interstitial B at the coincidence interface of Al3Sc(111) with Ta-terminated WC-type TaN(0001) (one solute atom per 0.87 nm², matched at 1:4 surface cells, rotated by 0°, TaN strained by -1.6% and -1.6%) was studied in r2SCAN (remark: not checked against measurements; an idealized interface, with no sites tried inside the TaN; the host has moments that may be an artifact; the conductor would break within itself first), where its fracture-surface segregation energy of an interstitial solute relative to bulk Al3Sc, solute on the TaN side (negative if bound) equals -1.46 eV.
Within r2SCAN, interstitial N at the coincidence interface of Al3Sc(111) with Ti-terminated TiN(111) (one solute atom per 0.87 nm², matched at 1:4 surface cells, rotated by 0°, TiN strained by -3.4% and -3.4%) (remark: not checked against measurements; an idealized interface, with no sites tried inside the TiN; the conductor would break within itself first) is found to have an E_seg^FS, interstitial solute from bulk Al3Sc to the Al3Sc fracture surface (negative = bound) of -0.71 eV.
Within r2SCAN+rVV10, interstitial H at the coincidence interface of Al3Sc(111) with two sheets of graphene (one solute atom per 0.87 nm², matched at 3:16 surface cells, rotated by 30°, graphene strained by 1.8% and 1.8%) (remark: not checked against measurements; an idealized interface, with no sites tried inside the graphene) is found to have an E_seg^FS, interstitial solute from bulk Al3Sc to the Al3Sc fracture surface (negative = bound) of -1.20 eV.
Within r2SCAN, interstitial F at the coincidence interface of Al3Sc(111) with O-terminated α-quartz SiO2(0001) (one solute atom per 0.87 nm², matched at 3:4 surface cells, rotated by 30°, SiO2 strained by 1.7% and 1.7%) (remark: not checked against measurements; an idealized interface, with no sites tried inside the SiO2; the partner has distorted; a lower structure may exist; the conductor would break within itself first; the fracture surfaces are metastable; the bare oxygen-rich face may have a lower form) is found to have an E_seg^FS, interstitial solute from bulk Al3Sc to the Al3Sc fracture surface (negative = bound) of -3.26 eV.
Within r2SCAN, the Al3Sc(111)/Ru(0001) coincidence interface containing interstitial oxygen (one solute atom per 0.87 nm², matched at 3:13 surface cells, rotated by 16.1°, Ru strained by 2.7% and 2.7%) (remark: not checked against measurements; an idealized interface, with no sites tried inside the Ru; the conductor would break within itself first) is found to have an E_seg^FS, interstitial solute from bulk Al3Sc to the Al3Sc fracture surface (negative = bound) of -1.68 eV.
the Al3Sc(111)/Ti(0001) coincidence interface containing interstitial nitrogen (one solute atom per 0.87 nm², matched at 1:4 surface cells, rotated by 0°, Ti strained by -1.6% and -1.6%) was studied in r2SCAN (remark: not checked against measurements; an idealized interface, with no sites tried inside the Ti; a lower, rearranged form isn't counted; the conductor would break within itself first), where its free-surface segregation energy from an interstitial site in bulk Al3Sc (negative if bound) (solute on the Ti fracture surface) equals -2.32 eV.